Computed values

At the rev-vdW-DF2 level, one Au atom adsorbed on Si(111) with each topmost Si atom capped by a single H (including any reaction with the surface) (remark: the same calculation in r2SCAN+rVV10 missed its lab check; it reacts with the surface, and a lower structure may well be missing) shows an energy gain on adsorption of an isolated atom, E(slab) + E(free atom) − E(adatom/slab) of 0.95 eV.